DFT (PBE) predicts that a (001) film of NaHg (about 8 Å thick) has a work function of 2.96 eV.